Pb3SeTe2 [I4/mmm] / r2SCAN / median photon energy hν for optical transitions: 2.424 eV
SbN3 [R3] / r2SCAN / median photon energy hν for optical transitions: 3.877 eV
chalcopyrite CuAlS$_{2}$, (110) in-plane biaxial strain of +2%, no out-of-plane cell relaxation / PBEsol / median photon energy hν for optical transitions: 5.848 eV / energy difference ΔE with respect to the unstrained lattice: 8.840 meV/atom / avg. in-plane stress (+ = tension): 3.892 GPa
tetragonal Ge$_{3}$SeTe$_{2}$ [I4/mmm] / r2SCAN / median photon energy hν for optical transitions: 1.294 eV
wurtz-stannite Cu$_{2}$ZnSiS$_{4}$, uniaxial strain ∥ [001]: +1.5%, transverse dimensions constant / PBEsol / median photon energy hν for optical transitions: 5.344 eV / energy difference ΔE with respect to the unstrained lattice: 1.992 meV/atom / σ (uniaxial, tension positive): 2.577 GPa
Mg3Al2P4 [C2/c], at 3 GPa / mTASK / median photon energy hν for optical transitions: 6.290 eV
In2TaNbO8 [P2] / mBJ / median photon energy hν for optical transitions: 8.864 eV
orthorhombic Rb$_{2}$Ag$_{2}$ZrSe$_{4}$ [C222] / LAK / median photon energy hν for optical transitions: 5.571 eV
Zn5CdSnO8 [Immm] / r2SCAN / median photon energy hν for optical transitions: 8.210 eV
orthorhombic CrSi$_{2}$ [Fddd], under +1.12% shear between [010] and [100] / mBJ / median photon energy hν for optical transitions: 2.474 eV
monoclinic SrBiO$_{3}$ [P2$_{1}$/c], under biaxial strain of +1.5% in the (010) plane / r2SCAN / median photon energy hν for optical transitions: 4.015 eV / energy difference ΔE with respect to the unstrained lattice: 3.803 meV/atom / avg. in-plane stress (+ = tension): 2.771 GPa
monoclinic Cu$_{2}$ZnSiSSe$_{3}$ [Cm] / PBEsol / median photon energy hν for optical transitions: 4.229 eV / directionally averaged hole effective mass (harmonic mean): 0.269 m₀
ZnAuI3 [C2/m] / rev-vdW-DF2 (remark: doubtful: the cell's symmetry or starting geometry may have kept it from a lower structure) / median photon energy hν for optical transitions: 3.960 eV
cubic Sr$_{2}$SnPtO$_{6}$ [Fm$\bar{3}$m] / r2SCAN / median photon energy hν for optical transitions: 6.753 eV
Ni2In-type CaH$_{2}$ [P6$_{3}$/mmc], input structure: Cmcm, No. 63 / OFR2 / median photon energy hν for optical transitions: 5.510 eV / ΔE relative to P63/mmc: 0.00 meV/atom
orthorhombic ZrSeTe [I2$_{1}$2$_{1}$2$_{1}$], uniaxial strain ∥ [010]: +1%, transverse dimensions constant / r2SCAN / median photon energy hν for optical transitions: 3.835 eV
rhombohedral La$_{2}$PbTiO$_{6}$ [R3] / PBEsol / median photon energy hν for optical transitions: 6.066 eV
trigonal Mg$_{2}$SiS$_{4}$ [P$\bar{3}$m1] / r2SCAN / median photon energy hν for optical transitions: 7.596 eV
cubic RhBiSe [P2$_{1}$3], at 3 GPa / r2SCAN / median photon energy hν for optical transitions: 2.135 eV
LaAlSe2 [Cm], at 3 GPa / SCAN+rVV10 / median photon energy hν for optical transitions: 3.130 eV
orthorhombic ZnSiP$_{2}$ [Pna2$_{1}$], -0.75% uniaxial strain parallel to [100] / r2SCAN / median photon energy hν for optical transitions: 4.844 eV / energy difference ΔE with respect to the unstrained lattice: 0.553 meV/atom / σ (uniaxial, tension positive): -1.165 GPa
tetragonal ZnSeO$_{4}$ [I4$_{1}$/a], -0.75% uniaxial strain parallel to [100] / r²SCAN+D3(BJ) / median photon energy hν for optical transitions: 9.814 eV
4H-SnS$_{2}$ [P6$_{3}$mc] / r²SCAN+rVV10 / median photon energy hν for optical transitions: 5.810 eV
monoclinic Li$_{4}$CdN$_{2}$ [C2/m], under biaxial strain of -2.4% in the (0001) plane / HSE06+BSE / median photon energy hν for optical transitions: 4.107 eV
monoclinic BaGeAs$_{2}$O$_{8}$ [C2/m] / LAK / median photon energy hν for optical transitions: 10.91 eV
tetragonal CuScS$_{2}$ [P$\bar{4}$m2] / PBEsol / median photon energy hν for optical transitions: 3.651 eV
tetragonal Ga$_{4}$NPAs$_{2}$ [P$\bar{4}$m2] / r2SCAN / median photon energy hν for optical transitions: 4.638 eV
tetragonal BaPbCu$_{2}$Se$_{2}$F$_{2}$ [P4mm] / MS-PBEl / median photon energy hν for optical transitions: 4.412 eV
tetragonal YbFCl [P4/nmm] / HSE06+BSE / median photon energy hν for optical transitions: 10.03 eV
Ba2CuInO3S [P4/nmm], +1.5% shear strain between [110] and [001] / r2SCAN / median photon energy hν for optical transitions: 6.798 eV / tangential stress: 0.668 GPa
AgAlGeS4 [C2] / r2SCAN / median photon energy hν for optical transitions: 6.265 eV / energy relative to the I$\bar{4}$ ordering: 51.26 meV/atom
β-WSi$_{2}$, uniaxial strain ∥ [0001]: +2%, transverse dimensions constant / r2SCAN / median photon energy hν for optical transitions: 3.333 eV / energy difference ΔE with respect to the unstrained lattice: 6.910 meV/atom / σ (uniaxial, tension positive): 8.095 GPa